## Sr3Ga2P4 (C2/c), (101) surface
r2SCAN+U results
ionization energy: 3.86 eV